CaZnPH (space group R-3m), (11-20) surface, 6.0 Å film; r²SCAN; EA 3.02 eV
Nb4WSe10 (space group Cm); rVV10 (remark: doubtful: it relaxed to a cell whose proportions differ from the given one's by over 8%); density of states within about 0.4 eV of the Fermi energy 0.634 states/eV per atom
rhombohedral Hf4Ti3C3N4 (space group R3m), substitutional B impurity at the C site (B_C) (site 3 of 3), 11.1% B doping; r²SCAN; density of states within about 0.4 eV of the Fermi energy 0.290 states/eV per atom
monoclinic Hf3Se4 (010) (space group C2/m), slab thickness = 8.9 Å; SCAN+rVV10 (remark: doubtful: it includes the strain energy of another functional's geometry); surface energy per unit area 0.96 J/m²
rhombohedral KCrSeTe (space group R3m), neutral missing Se atom (V_Se), periodic cell with 28 atoms; r²SCAN; mean radial shift ⟨Δr⟩ of the defect's first neighbours (negative if inward) 0.218 Å; maximum atomic displacement in the host lattice 0.222 Å
YCo2Ga2 (space group I4/mmm), Lu substituting for Y, 1 in 5; r²SCAN+rVV10; density of states within about 0.4 eV of the Fermi energy 0.583 states/eV per atom
CoAuAgSn2 (space group P3m1); LDA (remark: doubtful: it includes the strain energy of another functional's geometry); ΔH_f 0.10 eV per atom
monoclinic CaAs2 (010) (space group P2_1/m), slab thickness = 9.4 Å; WC (remark: doubtful: it includes the strain energy of another functional's geometry); surface energy per unit area 0.79 J/m²
tetragonal NdPdSb2 (space group P4/nmm), substitutional Pt impurity at the Pd site (Pt_Pd), 25% Pt doping; PBEsol (remark: doubtful: the k-mesh, or the interpolation on it, may be too coarse); net spin magnetisation per cell 13.59 Bohr magnetons
orthorhombic Ca3MgF8 (space group Immm); PBEsol; bulk modulus B 74 GPa
ZrNi2Sn (space group Fm-3m), (110) surface, 6.6 Å film; HSE06; density of states within about 0.2 eV of the Fermi energy 0.458 states/eV per atom
InAuTe2 (space group #60), neutral Te-on-Au antisite defect, 32-atom cell, from the pure elements; HSE06+D3(BJ) (remark: doubtful: it includes the strain energy of another functional's geometry); formation energy E_f 0.80 eV
triclinic Li3VOF5 (space group P1), neutral missing F atom (Va_F) (site 3 of 5), periodic cell with 30 atoms; DD-RSH-CAM; calculated ε(lowest unoccupied) − ε(highest occupied) 4.519 eV; net spin magnetisation per cell 4 Bohr magnetons; maximum local spin moment 1.528 Bohr magnetons
ScPtAgIn, (110) surface slab, around 12 angstroms thick, outermost silver swapped out for mercury; PBEsol; work function 4.28 eV
trigonal Mg2B (11-20) (space group P-3m1), slab thickness = 9.4 Å; r²SCAN; calculated band gap E_g 0.00 eV
wolframite-type ScTaO4, substitutional H impurity at the O site (H_O) (next to 2 Sc and 1 Ta), 1 out of 16; r²SCAN (remark: doubtful: two programs disagree under PBEsol); maximum local spin moment 0.356 Bohr magnetons
monoclinic Ga6Te4SeS (space group Cm), two-dimensional crystal, 1-layer; HSE12; calculated band gap E_g 2.59 eV
UCuAs2 (space group P4/nmm), (100) surface, 7.8 Å film; HSE06; net magnetization 0.50 μ_B/atom
D022 NbAl3; r²SCAN; atomic volume 15.7 Å³ per atom
SrCa3Se4 (space group Imma); PBEsol; CBM effective mass 0.37 m0
orthorhombic HgZn4STe4 (100) (space group Imm2), slab thickness = 6.4 Å; HSE06; surface energy per unit area 0.28 J/m²
orthorhombic Ag2In (010) (space group Pnma), slab thickness = 4.2 Å; r²SCAN; mean NN distance 2.864 Å; z_max − z_min of the slab's atomic positions 3.155 Å; minimum atomic pair distance r_min 2.820 Å
PdSe6Cl2 (space group P21/c), Te substituting for Cl, 12.5% Te; HISS; calculated ε(lowest unoccupied) − ε(highest occupied) 1.092 eV; net spin magnetisation per cell 1 Bohr magnetons; maximum local spin moment 0.395 Bohr magnetons
CsCdAs, (100) film, about 9 Å thick (on the ordered crystal's own axes), with Bi for the outermost As; PBEsol; IP 2.76 eV